hexagonal Th3NbSn2Ge3 (P63/mcm) / DFT-r2SCAN / density 9.41 g/cm³ / energy above competing phases 44 meV/atom / cohesive energy 5.38 eV/atom / states at Fermi level 0.28 per eV per atom
orthorhombic GdFeC2 (Amm2) / DFT-r2SCAN / density 7.76 g/cm³ / cohesive energy 6.21 eV/atom
monoclinic FeBrCl2 (C2/m) / r2SCAN+U / density 3.29 g/cm³ / energy above competing phases -1 meV/atom
trigonal AgYF4 (P3) / DFT-r2SCAN / density 5.88 g/cm³ / cohesive energy 5.13 eV/atom
monoclinic EuCl2·2H2O (C2/m) / r2SCAN+rVV10 / density 2.99 g/cm³ / energy above competing phases 62 meV/atom / cohesive energy 3.85 eV/atom
Cs3AsO4 (I-42m) / DFT-PBE / density 4.38 g/cm³ / energy above competing phases 52 meV/atom / cohesive energy 3.82 eV/atom
orthorhombic CsPbBr3 (Cmcm) / r2SCAN+rVV10 / density 5.17 g/cm³ / energy above competing phases 10 meV/atom / cohesive energy 3.15 eV/atom; vs experimental value: CsPbBr3 (orthorhombic, Pnma): density 4.87 g/cm³ (300 K)
elpasolite Cs2NaScF6 (Fm-3m), no spin / DFT-r2SCAN / density 4.33 g/cm³ / cohesive energy 4.76 eV/atom
rhombohedral BaTi(BO3)2 (R-3c) / r2SCAN+rVV10 / density 4.24 g/cm³ / energy above competing phases 7 meV/atom / cohesive energy 6.78 eV/atom
TiCoAl2 (Cmcm) / DFT-r2SCAN / density 4.68 g/cm³ / energy above competing phases 99 meV/atom / cohesive energy 4.57 eV/atom / states at Fermi level 0.53 per eV per atom
monoclinic Al2O2ClF (P21/m) / DFT-r2SCAN / density 2.89 g/cm³ / energy above competing phases 18 meV/atom / cohesive energy 5.58 eV/atom
rhombohedral InGeTe3 (R-3) / r2SCAN+rVV10 / density 5.95 g/cm³ / energy above competing phases -28 meV/atom / cohesive energy 3.11 eV/atom
hexagonal Sc5Ge3 (P63/mcm) / DFT-PBE / density 4.53 g/cm³ / energy above competing phases -131 meV/atom / cohesive energy 4.82 eV/atom / states at Fermi level 0.61 per eV per atom
B-Nb2O5 / DFT-r2SCAN / density 5.22 g/cm³ / energy above competing phases -75 meV/atom / cohesive energy 6.76 eV/atom; vs experimental value: density 5.29 g/cm³ (B, X-ray); Nb2O5 (phase not stated): cohesive energy 6.79 eV per atom
tetragonal KBaCo2O4 (I-4) / r2SCAN+U / density 4.93 g/cm³ / energy above competing phases 33 meV/atom
Ba3SrTa2O9 (P321) / DFT-r2SCAN / density 7.19 g/cm³ / energy above competing phases -33 meV/atom / cohesive energy 6.57 eV/atom
tetragonal Zr3Pt4Sb4 (I-42m) / DFT-r2SCAN / density 10.03 g/cm³ / energy above competing phases -110 meV/atom / cohesive energy 5.56 eV/atom
monoclinic FeP2O7 (C2) / r2SCAN+U / density 3.31 g/cm³
triclinic Li2MoO3 (P-1) / r2SCAN+U / density 4.66 g/cm³ / energy above competing phases 3 meV/atom; vs experimental value: Li2MoO3 (α, cubic, Fm-3m): density 4.89 g/cm³ (X-ray density, X-ray diffraction)
monoclinic AgCrF3 (C2/c) / r2SCAN+U / density 5.36 g/cm³ / energy above competing phases 357 meV/atom
cubic Rb2CuSbCl6 (Fm-3m) / r2SCAN+rVV10 / density 3.54 g/cm³ / energy above competing phases 19 meV/atom / cohesive energy 3.13 eV/atom
CaPtAs (I41md) / DFT-r2SCAN / density 8.00 g/cm³ / cohesive energy 4.69 eV/atom / states at Fermi level 0.35 per eV per atom
tetragonal La3Cr2N6 (I4/mmm), without spin polarization / DFT-PBE / density 6.78 g/cm³ / cohesive energy 5.80 eV/atom / states at Fermi level 0.64 per eV per atom
monoclinic Sn2P2Se6 (P21/c) / DFT-r2SCAN / density 4.75 g/cm³ / energy above competing phases 12 meV/atom / cohesive energy 3.13 eV/atom; vs experimental value: density 5.056 g/cm³ (single crystal, calculated from X-ray cell)
trigonal Ag9Te (P3), without spin polarization / r2SCAN+rVV10 / density 9.49 g/cm³ / cohesive energy 3.09 eV/atom / states at Fermi level 0.239 per eV per atom
LiAu3Bi3 (P63/m) / DFT-r2SCAN / density 11.88 g/cm³ / energy above competing phases 105 meV/atom / cohesive energy 2.77 eV/atom / states at Fermi level 0.26 per eV per atom
monoclinic Li4GaCr3O8 (P2/m) / r2SCAN+U / density 4.52 g/cm³ / energy above competing phases 12 meV/atom
orthorhombic Gd2Au (Pnma) / DFT-r2SCAN / density 10.46 g/cm³ / energy above competing phases -26 meV/atom / cohesive energy 4.44 eV/atom / states at Fermi level 0.74 per eV per atom
tetragonal AgBi2O2Cl3 (I4/mmm) / r2SCAN+rVV10 / density 6.92 g/cm³ / cohesive energy 3.50 eV/atom
β-CrPO4 (Cmcm) / DFT-r2SCAN / density 3.95 g/cm³ / energy above competing phases -31 meV/atom / cohesive energy 5.46 eV/atom
inverse spinel FeGa2O4 (Imma) / r2SCAN+U / density 5.89 g/cm³ / energy above competing phases 17 meV/atom
tetragonal Cs2HgPdF6 (I4/mmm), without spin polarization / DFT-r2SCAN / density 5.89 g/cm³ / cohesive energy 3.28 eV/atom